DFT results

According to r2SCAN meta-GGA, substitutional N on the O site in the TiN(001)/m-ZrO2(010)/TiN(001) MIM stack, O-rich by 5.5 per nm² (3-fold Zr-coordinated site in m-ZrO2, 7.3 Å from the electrode's outermost plane at interface 1, 9.2×10¹³ cm⁻²) (remark: one site in one model) has a charge state at the electrode's Fermi level of -1 e, a number of Bader electrons that the electrode gains from the defect of -0.35, a Bader charge of the N atom of -1.61 e and a length of the N atom's shortest bond, to Zr of 1.99 Å. According to CCSD(T)//ωB97X-D3(BJ), the gas-phase electron-impact dissociative ionization e + SeH(NH2) → Se(NH2)⁺ + H + 2e (remark: not checked against measurements) has a thermochemical threshold energy at 0 K of 11.31 eV. According to r²SCAN on r²SCAN+rVV10 geometries, the adsorbed product of the step SiMe3(NMe2) → SiMe3* + NMe2* on bare AlN (10-10) substrate (adsorption density 1.08 nm⁻²) (remark: the product may have lower forms) has a shift of the vacuum level by the adsorbate (relative to the adsorbate-free surface) of -0.42 eV. At the r²SCAN+rVV10 level, pseudomorphic Au on bare TaC(100) (2 monolayers) shows a work function of 4.74 eV, a shortest distance from the first layer to substrate C of 2.17 Å, a Bader charge per atom of the first layer of -0.08 e, a magnitude of the top layer's Hirshfeld spin moment per atom of 0.00 μB and a top layer's d-band centre relative to the Fermi level of -3.56 eV. At the PBE0-D3(BJ)//ωB97X-D3(BJ) level, the gas-phase electron-impact dissociative ionization e + C2H5F → CH3CHF⁺ + H + 2e (parent molecule: fluoroethane) shows a thermochemical threshold energy at 0 K of 11.92 eV. At the r²SCAN+rVV10 level, a freestanding HfO2 membrane with (001) faces and 2 cation layers, derived from the polar oIII polymorph (Pca2_1) ([001] polar axis, adsorbate-free, equilibrium in-plane lattice, areas and face polarity taken before relaxation) (remark: not checked against measurements; the film left that phase as it relaxed, and what it became depends on the search) shows a lower principal in-plane strain from the bulk's lattice (positive if tensile) of -10.46 %, a higher principal in-plane strain from the bulk's lattice (positive if tensile) of 8.26 % and an energy gained by relaxing the in-plane lattice of 511.7 meV per cation. At the r²SCAN+rVV10//rev-vdW-DF2 level, Al(acac)Cl* → Al(acac)* + Cl* on the Al/Sc-terminated Al3Sc(111) surface (acac: acetylacetonate) (remark: this method puts whole depositions too far uphill) shows a reaction energy (each species adsorbed separately) of 0.17 eV. At the G₀W₀@r²SCAN + r²SCAN+rVV10 relaxation energies level, an Y-for-Mo substitution in 3R-MoS2 (remark: a charge may not be stable; an unsure finite-size correction; less sure for a partly filled d or f shell; not converged with the cell's size; not checked against measurements) shows a transition level above valence band (-2/-3) of 1.32 eV.